Simulation summary

r²SCAN gives hollandite-type KV4O8 an enthalpy of formation of -2.62 eV/atom.
the study of adsorption in the RPA (on RPBE's orbitals and structures) predicts that the (0 0 1) surface plane of orthorhombic La2NiPt (Amm2) has an energy of on-top CO relative to the most favourable alternative site in the random-phase approximation of 0.11 eV.
r²SCAN+rVV10 predicts that Mg4Te3S (I-42m) has a calculated electronic band gap of 2.74 eV.
r²SCAN gives the (001) surface of Ru2P (Pnma) a vacuum work function of 4.64 eV.
r²SCAN gives the (10-11) surface plane of trigonal Au2Ga2Sb (P-3m1) (remark: perhaps lowered by a distortion) a surface formation energy of 0.31 J/m^2.
the study of doping limits (r²SCAN+rVV10, against HSE06's band edges) gives stannite Cu2ZnSiTe4 (I-42m) an n-type doping limit below the conduction band minimum of 0.70 eV and a p-type doping limit above the VBM of -0.14 eV.
r²SCAN gives FeRh7 (Fm-3m) a rigidity modulus of 147 GPa and a Young's modulus of 373 GPa.
RPBE predicts that the (1 1 -3) surface plane of monoclinic SrAu2Al3 (C2/m) has a Cl adsorption energy (RPBE) of -1.77 eV, a RPBE adsorption energy of OH of -1.32 eV and a RPBE ΔΔE_ads (Cl − OH) of -0.451 eV.